Calculated properties

Q: What does HSE06 on r2SCAN geometries give for an O atom (bonded to 2 In and 1 Ga; 3.24 Å from the defect) at interstitial H (charge -1; as a hydroxyl; nearest metals Zn at 2.6 Å, In at 2.7 Å, Ga at 2.7 Å, Zn at 2.8 Å and Ga at 2.9 Å) in amorphous InGaZnO4 with a low mass density of 4.75 g cm⁻³ (remark: such values missed their lab check; a learned potential made the glass; metals trap two of the electrons, and in HSE06 such forms are almost never as stable as charge +1; includes a lasting rearrangement of the glass)?
A: The ¹⁷O QCC (C_Q) is 4.72 MHz.